Simulation summary

1. GaCuY<sub>2</sub>(1 1 0) (P4/mmm), thickness t = 4.9 Å: DFT-r2SCAN density of electronic states g(E) within roughly 0.2 eV on either side of the Fermi level 1.138 states/eV per atom
2. TaCuZn2 (P4/mmm): DFT-HSE06 density of electronic states g(E) within roughly 0.2 eV on either side of the Fermi level 0.274 states/eV per atom, Fermi velocity averaged over the Fermi surface 9.305 10⁵ m/s
3. AgW<sub>6</sub> (R-3): PET-OMat-S (machine-learned potential) formation energy per atom 0.28 eV/atom
4. MoV<sub>2</sub>Ti(1 1 0) (F-43m), thickness t = 6.5 Å: HSEsol+SOC (remark: doubtful: it includes the strain energy of another functional's geometry) γ<sub>surf</sub> 2.61 J/m²